Computed values

Task: estimate the DFT-r2SCAN result for the (31-1) surface of Zr2CuGe2 [C2/m].
Answer: work function φ 4.2 eV